Within r2SCAN on HSE06 geometries, a chromium substitutional on boron (Cr_B) in BN (No. 216) (charge +1, spin 1, about Td symmetry, nucleus: B with 4 N at 1.56 to 1.57 Å, 4.43 Å from the atom with the most spin, mean of 12 alike) (remark: in a test radical the isotropic part was over 25% off the all-electron value) is found to have an isotropic ¹¹B hyperfine coupling constant of -0.03 MHz and a dipolar hyperfine coupling T of ¹¹B (A∥ = a_iso + 2T) of 0.27 MHz.